Computed values

| Compound | Symmetry | Theory | Result |
|---|---|---|---|
| LiSr<sub>2</sub>Si<sub>3</sub> | Fddd, no. 70 | r2SCAN | elastic constant C<sub>44</sub> 31.6 GPa; elastic constant C<sub>55</sub> 32.4 GPa; elastic constant C<sub>66</sub> 47.0 GPa |
| Ca<sub>3</sub>La<sub>2</sub>Ir<sub>3</sub>O<sub>14</sub> | C2/m, no. 12 | r2SCAN | elastic constant C<sub>44</sub> 72.2 GPa; elastic constant C<sub>55</sub> 73.7 GPa; elastic constant C<sub>66</sub> 77.1 GPa; elastic constant C<sub>15</sub> -16.2 GPa; elastic constant C<sub>25</sub> 11.8 GPa; elastic constant C<sub>35</sub> -4.1 GPa |
| YMgAu2Zn2 | P-3m1 | r2SCAN | elastic constant C<sub>11</sub> 173 GPa; elastic constant C<sub>12</sub> 92.7 GPa; elastic constant C<sub>13</sub> 56.3 GPa; elastic constant C<sub>33</sub> 109 GPa; elastic constant C<sub>44</sub> 26.4 GPa; elastic constant C<sub>14</sub> -0.3 GPa |
| terbium chromate(V) | I4<sub>1</sub>22, no. 98 | r2SCAN+U | elastic constant C<sub>11</sub> 239 GPa; elastic constant C<sub>12</sub> 60.4 GPa; elastic constant C<sub>13</sub> 91.8 GPa; elastic constant C<sub>33</sub> 326 GPa; elastic constant C<sub>44</sub> 50.3 GPa; elastic constant C<sub>66</sub> 15.9 GPa |
| CsC<sub>4</sub>O<sub>2</sub>N<sub>2</sub>H<sub>3</sub>S | C2/m, no. 12 | r2SCAN | elastic constant C<sub>44</sub> 8.9 GPa; elastic constant C<sub>55</sub> 7.4 GPa; elastic constant C<sub>66</sub> 3.9 GPa; elastic constant C<sub>15</sub> -3.1 GPa; elastic constant C<sub>25</sub> -4.4 GPa; elastic constant C<sub>35</sub> -10.4 GPa |
| CuCo<sub>3</sub>(PO<sub>4</sub>)<sub>4</sub> | Pm, no. 6 | r2SCAN+U | elastic constant C<sub>44</sub> 43.4 GPa; elastic constant C<sub>55</sub> 43.2 GPa; elastic constant C<sub>66</sub> 17.3 GPa; elastic constant C<sub>15</sub> 10.1 GPa; elastic constant C<sub>25</sub> 3.9 GPa; elastic constant C<sub>35</sub> 17.4 GPa |
| InPS<sub>4</sub> | C2/m, no. 12 | r2SCAN+rVV10 | elastic constant C<sub>44</sub> 6.9 GPa; elastic constant C<sub>55</sub> 14.5 GPa; elastic constant C<sub>66</sub> 28.4 GPa; elastic constant C<sub>15</sub> 3.5 GPa; elastic constant C<sub>25</sub> 3.9 GPa; elastic constant C<sub>35</sub> -2.9 GPa |
| CaSc<sub>3</sub>Pd<sub>4</sub> | P4/mmm, no. 123 | r2SCAN | elastic constant C<sub>11</sub> 138 GPa; elastic constant C<sub>12</sub> 77.2 GPa; elastic constant C<sub>13</sub> 66.8 GPa; elastic constant C<sub>33</sub> 158 GPa; elastic constant C<sub>44</sub> 33.1 GPa; elastic constant C<sub>66</sub> 41.8 GPa |